Simulation summary

r2SCAN+rVV10 predicts that a surface O atom (bonded to 2 Hf, and to Si of the adsorbate; accepting an H bond from O; 0.1 Å below the adsorbate-free surface's top heavy atom) beside reacted SiMe3Cl (split into C3H9Si (on O) and Cl (on Hf)) on HfO₂(001) (monoclinic, hydroxylated, bridging OH at 7.6 nm⁻²) (0.95 nm⁻² coverage) (remark: other products may be lower) has a shortest bond length O-Hf of 2.10 Å, a longest bond length O-Hf of 2.23 Å, a bond length O-Si (to the adsorbate) of 1.71 Å and a hydrogen-bond length from H to its acceptor (accepted from O) of 2.27 Å.